First-principles data

Zr2Te [P63/mmc] (on the lattice of Ti2Te) was studied in PBEsol, where its D(E) averaged from about 0.2 eV below to about 0.2 eV above EF equals 0.440 states/eV per atom, its shear modulus (VRH average) equals 48.77 GPa, its polycrystalline Young's modulus (Hill) equals 135.1 GPa, its elastic constant C11 equals 224.0 GPa, its elastic constant C12 equals 158.8 GPa and its elastic constant C13 equals 177.8 GPa.
Within r2SCAN, ZrSi [Cmmm] (on the lattice of TiSi) is found to have a D(E) averaged from about 0.2 eV below to about 0.2 eV above EF of 0.312 states/eV per atom, a ⟨vF⟩ of 8.086 10⁵ m/s, a shear modulus (VRH average) of 107.3 GPa, a polycrystalline Young's modulus (Hill) of 283.3 GPa, a ν_VRH of 0.320 and a longitudinal sound velocity vl (polycrystalline) of 7.680 km/s.
Within LDA (VWN), tetragonal Ti5Pt4Au [P4/mmm] is found to have a D(E) averaged from about 0.2 eV below to about 0.2 eV above EF of 1.136 states/eV per atom.
Lu2Cr2C3 [C2/m] was studied in r2SCAN (remark: doubtful: the average over energy may be far from the value at the Fermi level itself, and can even change the other way), where its D(E) averaged from about 0.2 eV below to about 0.2 eV above EF equals 0.556 states/eV per atom.
B20 PtAl [P213] was studied in LDA, where its D(E) averaged from about 0.2 eV below to about 0.2 eV above EF equals 0.208 states/eV per atom.
Within SOGGA11, tetragonal NbNiCo2 [P4/mmm] is found to have a D(E) averaged from about 0.2 eV below to about 0.2 eV above EF of 0.772 states/eV per atom, a ⟨vF⟩ of 2.255 10⁵ m/s, an electron spin polarization in an energy window around EF of -36.27 %, a highest spin magnetic moment among all atomic sites of 0.336 μB, a MCA energy (positive for easy-axis anisotropy) of -0.004 meV per atom and a uniaxial magnetocrystalline anisotropy constant Ku (positive for easy axis) of -0.059 MJ/m³.
tetragonal CoCu2Ni2 [I4mm] was studied in r2SCAN, where its D(E) averaged from about 0.2 eV below to about 0.2 eV above EF equals 0.818 states/eV per atom, its electron spin polarization in an energy window around EF equals -52.13 % and its highest spin magnetic moment among all atomic sites equals 1.921 μB.
orthorhombic CoReS4 [Cmmm] was studied in AM05, where its D(E) averaged from about 0.2 eV below to about 0.2 eV above EF equals 0.904 states/eV per atom.
tetragonal FeTi2Ga2 [P4/mbm] was studied in LDA, where its D(E) averaged from about 0.2 eV below to about 0.2 eV above EF equals 0.674 states/eV per atom, its electron spin polarization in an energy window around EF equals 0.68 % and its highest spin magnetic moment among all atomic sites equals 1.429 μB.
orthorhombic Ca4Ga3Ge [Pmm2] was studied in PBEsol, where its D(E) averaged from about 0.2 eV below to about 0.2 eV above EF equals 0.602 states/eV per atom.
Within SOGGA11, Rh4CuAl5 [P4/mmm] (-1.2% biaxial strain in the (001) plane) (remark: doubtful) is found to have a D(E) averaged from about 0.2 eV below to about 0.2 eV above EF of 0.250 states/eV per atom.
Fe3Tl2B2 [Cmmm] was studied in r2SCAN, where its D(E) averaged from about 0.2 eV below to about 0.2 eV above EF equals 0.492 states/eV per atom, its electron spin polarization in an energy window around EF equals -31.17 % and its highest spin magnetic moment among all atomic sites equals 2.965 μB.
Within HISS+SOC, tetragonal ZrTl2Ga [I4/mmm] is found to have a D(E) averaged from about 0.2 eV below to about 0.2 eV above EF of 0.265 states/eV per atom and a ⟨vF⟩ of 8.357 10⁵ m/s.
Within PBEsol+SOC, cubic MnCo2Ge [Fm-3m] ((001) biaxial strain, ε = -1.5%) is found to have a D(E) averaged from about 0.2 eV below to about 0.2 eV above EF of 0.321 states/eV per atom, a highest spin magnetic moment among all atomic sites of 2.979 μB and a largest orbital moment magnitude on any atom of 0.027 μB. Measurements on unstrained MnCo2Ge (L21, Fm-3m) find an ordered moment of 3.6 μB (for Mn).
monoclinic molybdenum(IV) telluride [C2/m] was studied in SCAN, where its D(E) averaged from about 0.2 eV below to about 0.2 eV above EF equals 0.238 states/eV per atom.
rhombohedral MgRhZn2O6 [R3] (at a pressure of 5 GPa) was studied in MN15-L, where its D(E) averaged from about 0.2 eV below to about 0.2 eV above EF equals 0.681 states/eV per atom.